Calculated properties

Crystal  Space group  System  Functional  Remark  Result
Fe2 Ni1(01-11)  P-3m1  -  DFT (r2SCAN)  -  surface energy 2.09 J/m2
In2 S4 Te1  I4/m  -  r2SCAN+rVV10  -  density 4.51 g/cm³; energy above competing phases 48 meV/atom; cohesive energy 3.38 eV/atom
Dy1 S2 Tl1  R-3m  -  hybrid DFT (HSE06)  4f levels left out  theoretical least direct gap 3.20 eV
Ir1 O5 Sr2(100)  Pna2_1  -  r2SCAN+rVV10  -  surface energy 1.07 J/m2
H2 O10 U3  P-1  -  DFT (r2SCAN)  -  bulk modulus 59 GPa
Ge1 Hf1 Os1  P-62m  -  DFT (r2SCAN)  -  formation energy -0.66 eV/atom
ordered ZnGe0.5Si0.5P2(101)  I-4  -  r2SCAN+rVV10  -  surface energy 1.15 J/m2
Be1 O3 Sr2  Cmce  -  DFT (r2SCAN)  -  net magnetic moment 0.00 μB/atom
monoclinic Ga2O3  -  -  derived from G₀W₀@HSE06  -  widening of HSE06's gap by G0W0 1.23 eV
ordered Mg0.5Hg0.5SnP2(001)  I-4  -  DFT (r2SCAN)  -  surface energy 0.72 J/m2
B3 Mn1 Mo1  Cmcm  -  DFT (r2SCAN)  -  volume 8.9 Å³/atom
Y3Au  Pnma  (100) surface  DFT (r2SCAN)  -  work function 3.20 eV